First-principles data

[r²SCAN] amorphous Ga-Zn mixed oxide with a molar Ga-to-Zn ratio of 1:2, Zn atom (bonded to 4 O; 3.94 Å from the defect) at interstitial H (charge -1; as a hydroxyl; nearest metals Zn at 2.4 Å, Ga at 2.5 Å, Zn at 2.5 Å, Zn at 2.5 Å and Ga at 3.0 Å) (remark: not checked against measurements; a learned potential made the glass; metals trap two of the electrons, and in HSE06 such forms are almost never as stable as charge +1; without the cell's charged background, about 0.2 eV higher per unit of positive charge; with the core hole its sign may differ): Zn 1s binding energy shift without final-state effects, relative to the Zn average in the defect-free film = 0.44 eV, initial-state Zn 1s core-level binding energy shift relative to the same atom in the defect-free structure = 0.52 eV
[r²SCAN] amorphous oxide with a metal composition of In:Ga:Zn = 1:3:6, Zn atom (bonded to 4 O; 3.59 Å from the defect) at an O vacancy holding two H (charge 0; as two H on metals; the missing O was bonded to 1 Ga and 3 Zn; nearest metals Zn at 2.0 Å, Zn at 2.1 Å, Ga at 2.6 Å, Zn at 2.8 Å and Zn at 3.3 Å) (remark: not checked against measurements; a learned potential made the glass; with the core hole its sign may differ): Zn 1s binding energy shift without final-state effects, relative to the Zn average in the defect-free film = -0.28 eV, initial-state Zn 1s core-level binding energy shift relative to the same atom in the defect-free structure = -0.11 eV
[r²SCAN] amorphous oxide with a metal composition of In:Ga:Zn = 10:1:1, Zn atom (bonded to 4 O; to 5 O without the defect; 2.56 Å from the defect) at an O vacancy holding two H (charge +2; as one H on metal and a hydroxyl; the missing O was bonded to 3 In and 1 Zn; nearest metals In at 1.9 Å, In at 2.3 Å, Zn at 2.6 Å, In at 2.8 Å and In at 3.4 Å) (remark: not checked against measurements; a learned potential made the glass; without the cell's charged background, about 0.2 eV higher per unit of positive charge; with the core hole its sign may differ): Zn 1s binding energy shift without final-state effects, relative to the Zn average in the defect-free film = 0.59 eV, initial-state Zn 1s core-level binding energy shift relative to the same atom in the defect-free structure = 0.62 eV
[r²SCAN] a-InGaZnO₄ (cooling rate 270 K/ps), Zn atom (bonded to 3 O; to 4 O without the defect; 2.18 Å from the defect) at an O vacancy holding two H (charge +2; as one H on metal and a hydroxyl; the missing O was bonded to 2 In, 1 Ga and 1 Zn; nearest metals Ga at 1.7 Å, Zn at 2.2 Å, In at 2.3 Å, In at 2.3 Å and In at 3.7 Å) (remark: not checked against measurements; a learned potential made the glass; without the cell's charged background, about 0.2 eV higher per unit of positive charge; with the core hole its sign may differ): Zn 1s binding energy shift without final-state effects, relative to the Zn average in the defect-free film = 1.21 eV, initial-state Zn 1s core-level binding energy shift relative to the same atom in the defect-free structure = 1.17 eV
[r²SCAN] amorphous In-Zn mixed oxide with a molar In-to-Zn ratio of 1:5, Zn atom (bonded to 4 O; 3.76 Å from the defect) at interstitial H (charge -1; as H on metal; nearest metals Zn at 1.6 Å, Zn at 1.7 Å, Zn at 2.7 Å, Zn at 2.8 Å and In at 2.8 Å) (remark: not checked against measurements; a learned potential made the glass; usually not the lowest form at this charge; without the cell's charged background, about 0.2 eV higher per unit of positive charge; with the core hole its sign may differ): Zn 1s binding energy shift without final-state effects, relative to the Zn average in the defect-free film = 0.09 eV, initial-state Zn 1s core-level binding energy shift relative to the same atom in the defect-free structure = -0.15 eV
[r²SCAN] amorphous In-Zn mixed oxide with a molar In-to-Zn ratio of 1:1, Zn atom (bonded to 4 O; 3.16 Å from the defect) at interstitial H (charge +1; as a hydroxyl; nearest metals In at 2.5 Å, In at 2.7 Å, In at 2.7 Å, Zn at 2.8 Å and Zn at 2.9 Å) (remark: not checked against measurements; a learned potential made the glass; includes a lasting rearrangement of the glass; without the cell's charged background, about 0.2 eV higher per unit of positive charge; with the core hole its sign may differ): Zn 1s binding energy shift without final-state effects, relative to the Zn average in the defect-free film = -0.41 eV, initial-state Zn 1s core-level binding energy shift relative to the same atom in the defect-free structure = -0.26 eV
[r²SCAN] amorphous In-Zn mixed oxide with a molar In-to-Zn ratio of 1:2, Zn atom (bonded to 4 O; 3.03 Å from the defect) at an O vacancy (charge +2; the missing O was bonded to 4 In; nearest metals In at 2.4 Å, In at 2.4 Å, In at 2.5 Å, In at 2.7 Å and Zn at 3.0 Å) (remark: not checked against measurements; a learned potential made the glass; the structure isn't a minimum in HSE06; without the cell's charged background, about 0.2 eV higher per unit of positive charge; with the core hole its sign may differ): Zn 1s binding energy shift without final-state effects, relative to the Zn average in the defect-free film = -0.21 eV, initial-state Zn 1s core-level binding energy shift relative to the same atom in the defect-free structure = -0.01 eV
[r²SCAN] amorphous oxide with a metal composition of In:Ga:Zn = 1:2:1, Zn atom (bonded to 5 O; 3.59 Å from the defect) at an O vacancy holding two H (charge 0; as two H on metals; the missing O was bonded to 1 In, 2 Ga and 1 Zn; nearest metals Zn at 1.9 Å, Ga at 2.0 Å, In at 2.2 Å, Ga at 3.0 Å and Ga at 3.2 Å) (remark: not checked against measurements; a learned potential made the glass; includes a lasting rearrangement of the glass; with the core hole its sign may differ): Zn 1s binding energy shift without final-state effects, relative to the Zn average in the defect-free film = -0.34 eV, initial-state Zn 1s core-level binding energy shift relative to the same atom in the defect-free structure = -0.18 eV
[r²SCAN] amorphous oxide with a metal composition of In:Ga:Zn = 3:1:2, Zn atom (bonded to 4 O; 3.98 Å from the defect) at interstitial H (charge -1; as H on metal; nearest metals In at 1.7 Å, Zn at 2.4 Å, Zn at 2.4 Å, Zn at 2.5 Å and In at 2.8 Å) (remark: not checked against measurements; a learned potential made the glass; usually not the lowest form at this charge; without the cell's charged background, about 0.2 eV higher per unit of positive charge; with the core hole its sign may differ): Zn 1s binding energy shift without final-state effects, relative to the Zn average in the defect-free film = 0.41 eV, initial-state Zn 1s core-level binding energy shift relative to the same atom in the defect-free structure = -0.04 eV
[r²SCAN] amorphous oxide with a metal composition of In:Ga:Zn = 2:3:1, Zn atom (bonded to 4 O; 3.88 Å from the defect) at interstitial H (charge -1; as H on metal; nearest metals Ga at 1.5 Å, Ga at 1.9 Å, Ga at 3.1 Å, Ga at 3.6 Å and In at 3.8 Å) (remark: not checked against measurements; a learned potential made the glass; usually not the lowest form at this charge; includes a lasting rearrangement of the glass; without the cell's charged background, about 0.2 eV higher per unit of positive charge; with the core hole its sign may differ): Zn 1s binding energy shift without final-state effects, relative to the Zn average in the defect-free film = 0.30 eV, initial-state Zn 1s core-level binding energy shift relative to the same atom in the defect-free structure = 0.13 eV
[r²SCAN] amorphous oxide with a metal composition of In:Ga:Zn = 5:1:6, Zn atom (bonded to 4 O; 2.89 Å from the defect) at an O vacancy (charge +2; the missing O was bonded to 1 In and 3 Zn; nearest metals Zn at 1.8 Å, Zn at 2.4 Å, Zn at 2.5 Å, Zn at 2.9 Å and In at 3.2 Å) (remark: not checked against measurements; a learned potential made the glass; without the cell's charged background, about 0.2 eV higher per unit of positive charge; with the core hole its sign may differ): Zn 1s binding energy shift without final-state effects, relative to the Zn average in the defect-free film = 0.19 eV, initial-state Zn 1s core-level binding energy shift relative to the same atom in the defect-free structure = 0.19 eV
[r²SCAN] amorphous oxide with a metal composition of In:Ga:Zn = 1:1:4, Zn atom (bonded to 4 O; 3.64 Å from the defect) at interstitial H (charge -1; as a hydroxyl; nearest metals Ga at 2.5 Å, Zn at 2.7 Å, In at 2.8 Å, Ga at 3.4 Å and Zn at 3.6 Å) (remark: not checked against measurements; a learned potential made the glass; metals trap two of the electrons, and in HSE06 such forms are almost never as stable as charge +1; includes a lasting rearrangement of the glass; without the cell's charged background, about 0.2 eV higher per unit of positive charge; with the core hole its sign may differ): Zn 1s binding energy shift without final-state effects, relative to the Zn average in the defect-free film = -0.25 eV, initial-state Zn 1s core-level binding energy shift relative to the same atom in the defect-free structure = 0.17 eV
[r²SCAN] amorphous oxide with a metal composition of In:Ga:Zn = 2:1:2, Zn atom (neighbours O at 1.95, 2.00, 2.00 and 2.02 Å; nearest metal In at 3.08 Å), pristine structure from quench run 3 (remark: not checked against measurements; a learned potential made the glass): Zn 1s binding energy shift without final-state effects, relative to the Zn average in the defect-free film = 0.25 eV
[r²SCAN] amorphous In-Zn oxide (In:Zn = 1:3), Zn atom (bonded to 4 O; 3.08 Å from the defect) at an O vacancy holding one H (charge +1; as H on metal; the missing O was bonded to 3 In and 1 Zn; nearest metals Zn at 2.0 Å, In at 2.1 Å, In at 2.2 Å, In at 2.7 Å and Zn at 2.8 Å) (remark: not checked against measurements; a learned potential made the glass; without the cell's charged background, about 0.2 eV higher per unit of positive charge; with the core hole its sign may differ): Zn 1s binding energy shift without final-state effects, relative to the Zn average in the defect-free film = 0.00 eV, initial-state Zn 1s core-level binding energy shift relative to the same atom in the defect-free structure = 0.04 eV
[r²SCAN] amorphous Ga-Zn oxide (Ga:Zn = 1:5), Zn atom (neighbours O at 1.87, 1.91 and 1.97 Å; nearest metal Ga at 2.88 Å; 2.3 Å from the defect) at an O vacancy (charge +2; the missing O was bonded to 1 Ga and 3 Zn; nearest metals Zn at 2.1 Å, Zn at 2.2 Å, Zn at 2.3 Å, Ga at 2.4 Å and Zn at 3.5 Å) (remark: not checked against measurements; a learned potential made the glass; includes a lasting rearrangement of the glass; without the cell's charged background, about 0.2 eV higher per unit of positive charge; with the core hole its sign may differ): Zn 1s binding energy shift without final-state effects, relative to the Zn average in the defect-free film = 1.08 eV, initial-state Zn 1s core-level binding energy shift relative to the same atom in the defect-free structure = 1.24 eV
[r²SCAN] amorphous In-Ga-Zn oxide (In:Ga:Zn = 1:3:2), Zn atom (neighbours O at 1.90, 1.94, 2.02, 2.30 and 2.39 Å; nearest metal In at 2.80 Å; 2.41 Å from the defect) at an O vacancy (charge +2; the missing O was bonded to 1 In, 1 Ga and 1 Zn; nearest metals In at 2.4 Å, Zn at 2.4 Å, Ga at 3.2 Å, Ga at 3.3 Å and In at 3.4 Å) (remark: not checked against measurements; a learned potential made the glass; includes a lasting rearrangement of the glass; without the cell's charged background, about 0.2 eV higher per unit of positive charge; with the core hole its sign may differ): Zn 1s binding energy shift without final-state effects, relative to the Zn average in the defect-free film = 0.57 eV, initial-state Zn 1s core-level binding energy shift relative to the same atom in the defect-free structure = 0.95 eV
[r²SCAN] amorphous oxide with a metal composition of In:Ga:Zn = 5:1:3, Zn atom (bonded to 5 O; to 6 O without the defect; 3.60 Å from the defect) at an O vacancy (charge +2; the missing O was bonded to 4 In; nearest metals In at 2.2 Å, In at 2.4 Å, In at 2.4 Å, In at 2.4 Å and Zn at 3.6 Å) (remark: not checked against measurements; a learned potential made the glass; without the cell's charged background, about 0.2 eV higher per unit of positive charge; with the core hole its sign may differ): Zn 1s binding energy shift without final-state effects, relative to the Zn average in the defect-free film = -0.29 eV, initial-state Zn 1s core-level binding energy shift relative to the same atom in the defect-free structure = 0.12 eV
[r²SCAN] amorphous Ga-Zn mixed oxide with a molar Ga-to-Zn ratio of 1:1, Zn atom (bonded to 4 O; 2.96 Å from the defect) at an O vacancy holding one H (charge +1; as H on metal; the missing O was bonded to 2 Ga and 2 Zn; nearest metals Zn at 1.8 Å, Zn at 2.0 Å, Ga at 2.5 Å, Zn at 3.0 Å and Ga at 3.0 Å) (remark: not checked against measurements; a learned potential made the glass; without the cell's charged background, about 0.2 eV higher per unit of positive charge; with the core hole its sign may differ): Zn 1s binding energy shift without final-state effects, relative to the Zn average in the defect-free film = -0.02 eV, initial-state Zn 1s core-level binding energy shift relative to the same atom in the defect-free structure = 0.01 eV
[r²SCAN] amorphous oxide with a metal composition of In:Ga:Zn = 2:2:1, Zn atom (bonded to 4 O and 1 H; to 5 O without the defect; 1.85 Å from the defect) at interstitial H (charge -1; as H on metal; nearest metals Ga at 1.8 Å, Zn at 1.9 Å, In at 2.0 Å, Ga at 3.3 Å and Zn at 3.7 Å) (remark: not checked against measurements; a learned potential made the glass; usually not the lowest form at this charge; without the cell's charged background, about 0.2 eV higher per unit of positive charge; with the core hole its sign may differ): Zn 1s binding energy shift without final-state effects, relative to the Zn average in the defect-free film = 0.65 eV, initial-state Zn 1s core-level binding energy shift relative to the same atom in the defect-free structure = 0.50 eV
[r²SCAN] amorphous In-Ga-Zn oxide (In:Ga:Zn = 2:1:1), Zn atom (bonded to 4 O; 3.72 Å from the defect) at an O vacancy (charge 0; the missing O was bonded to 3 In and 1 Zn; nearest metals Zn at 1.7 Å, In at 1.8 Å, In at 2.2 Å, In at 2.6 Å and Zn at 3.5 Å) (remark: not checked against measurements; a learned potential made the glass; with the core hole its sign may differ): Zn 1s binding energy shift without final-state effects, relative to the Zn average in the defect-free film = -0.36 eV, initial-state Zn 1s core-level binding energy shift relative to the same atom in the defect-free structure = 0.10 eV
[r²SCAN] amorphous In-Ga-Zn oxide (In:Ga:Zn = 4:2:3), Zn atom (bonded to 3 O; to 4 O without the defect; 3.98 Å from the defect) at interstitial H (charge -1; as H on metal; nearest metals Ga at 1.8 Å, In at 1.8 Å, Zn at 2.5 Å, In at 2.8 Å and Ga at 2.8 Å) (remark: not checked against measurements; a learned potential made the glass; usually not the lowest form at this charge; without the cell's charged background, about 0.2 eV higher per unit of positive charge; with the core hole its sign may differ): Zn 1s binding energy shift without final-state effects, relative to the Zn average in the defect-free film = 0.53 eV, initial-state Zn 1s core-level binding energy shift relative to the same atom in the defect-free structure = 0.22 eV